According to PBEsol on r²SCAN+rVV10 geometries, an unsupported (011) nanosheet comprising 6 cationic layers of orthorhombic Pca21-ZrO2 (polar axis c, with 1 × (OH⁻ added on the positive face and H⁺ added on the negative face) per 38 Å² cell) (remark: not checked against measurements; sensitive to the arrangement of H) has a vacuum level difference between the polar faces (positive minus negative) of 0.89 eV.